Calculations on an ordered monolayer of C6H6O (R-OH → RO* + ½ H2, R = phenyl) on bare Ag(111) with optB88-vdW on rev-vdW-DF2 geometries (remark: this kind of calculation missed its lab check) yield a packing density with the lowest energy per molecule (out of 3.47, 3.97 and 4.63) of 4.63 molecules/nm².